rhombohedral TeS2 (tellurium disulfide) [R-3m] by r²SCAN -> high-frequency dielectric constant ε_∞ (r2SCAN) 13.92
rhombohedral BiLa6O12 [R-3] by r²SCAN, with independent particles -> thin-film extinction coefficient (k) at λ = 248 nm 0.06, film refractive index at 248 nm 2.32
orthorhombic Hf3N4 (hafnium(IV) nitride) [Cmcm], temperature: 300 by r²SCAN -> r2SCAN-BTE phonon thermal conductivity at room temperature, maximised over all directions 17.01 W/m·K, Tr(κ_L)/3 of the isotopically pure material at room temperature (BTE, r2SCAN functional) 10.61 W/m·K, fractional four-phonon contribution to the inverse lifetime of heat-carrying phonons at room temperature from Boltzmann transport theory at the r2SCAN level 11.5 %, thermal-conductivity-weighted median phonon mean free path at room temperature from r2SCAN BTE calculations 15.5 nm, aa component of the lattice thermal conductivity tensor at room temperature (BTE with r2SCAN force constants) 17.01 W/m·K, lattice thermal conductivity along the b axis at room temperature (BTE, r2SCAN) 7.65 W/m·K
ZnNi2SeO6 [R-3], temperature: 300 by Boltzmann equation in the hybrid HSE06 (remark: without scattering by spins) -> mean phonon thermal conductivity at room temperature from Boltzmann transport with the HSE06 hybrid functional 5.14 W/m·K, lowest directional lattice thermal conductivity at room temperature from the Boltzmann transport equation with HSE06 1.92 W/m·K, anisotropy factor κ_lat(max)/κ_lat(min) at room temperature from the BTE with the HSE06 hybrid functional 3.51
CuTeCl5 [P-1] by r²SCAN+U+rVV10 -> computed electronic band gap 1.90 eV
La6IrO12 [R-3] by r²SCAN -> fraction of the positive contribution to thermal expansion canceled by modes with negative Grüneisen parameters at room temperature (r2SCAN) 0.00 %, fully quasi-harmonic mean linear thermal expansivity at room temperature computed with r2SCAN 9.1 10⁻⁶/K
tetragonal HfN5Sc4 [I4/m] by r²SCAN -> shear modulus of elasticity 179 GPa, E 425 GPa
rhombohedral BeF6Si [R-3] by HSE -> computed E_g^dir 11.11 eV
orthorhombic Cs3MnO4 [Pnma] by r²SCAN+U (remark: the magnetic order is undecided) -> max. atomic moment 1.56 μ_B, magnetic polarization J 0.00 T, energy advantage of parallel spin alignment over the best alternative arrangement 0.0 meV per magnetic atom
tetragonal Hg3S4Zn [I-42m] by r²SCAN+rVV10 -> formation energy -0.39 eV per atom
cubic CsMgBr3 (cesium magnesium bromide) [Pm-3m] by r²SCAN -> volume 31.3 Å^3/atom
Li3TeF [Pm-3m] by HSE -> formation energy -1.86 eV per atom
Mn2CoPd [Fm-3m] by r²SCAN -> mass per unit volume 8.49 g/cm3, decomposition energy ΔE_d (compound minus competing phases) 121 meV/atom, cohesive energy per atom 4.07 eV per atom, total density of states (TDOS) at E_F 0.38 per eV per atom
monoclinic F7HoSn [P21] by r²SCAN0 (remark: 4f levels left out) -> computed electronic band gap 8.99 eV
tetragonal Cu2LiSe4V [P-42m] by r²SCAN -> shear modulus of elasticity 12 GPa, E 31 GPa
γ-lithium metaborate by r²SCAN -> static dielectric constant ε_0 7.7
(221)-oriented cubic NbRu2Ti surface [Fm-3m] by GGA-PBEsol -> surface energy 2.62 J/m²
orthorhombic Li2O4TiZn [Pmn21] by r²SCAN+U -> K_0 90 GPa
(20-21)-oriented trigonal CsIn2Sb2 surface [P-3m1] by r²SCAN+rVV10 -> WF 3.09 eV
PuV4O12 [Pbcn] by HSE -> computed E_g^dir 3.32 eV
tetragonal As5Bi2Rb3 [P41] by r²SCAN+rVV10 -> mass per unit volume 4.84 g/cm3, cohesive energy per atom 2.67 eV per atom
Rb4Hf4Ge3O16 [R3m] by r²SCANh -> static dielectric constant ε_0 9.6
chalcopyrite Sb2SiZn, temperature: 300 by r²SCAN -> r2SCAN-BTE phonon thermal conductivity at room temperature, maximised over all directions 20.89 W/m·K, Tr(κ_L)/3 of the isotopically pure material at room temperature (BTE, r2SCAN functional) 21.06 W/m·K, fractional four-phonon contribution to the inverse lifetime of heat-carrying phonons at room temperature from Boltzmann transport theory at the r2SCAN level 13.4 %, thermal-conductivity-weighted median phonon mean free path at room temperature from r2SCAN BTE calculations 407.0 nm, aa component of the lattice thermal conductivity tensor at room temperature (BTE with r2SCAN force constants) 20.89 W/m·K, lattice thermal conductivity along the b axis at room temperature (BTE, r2SCAN) 20.89 W/m·K
hexagonal CsK2P [P63mc] by r²SCAN+rVV10 -> magnetic moment per atom 0.00 μB per atom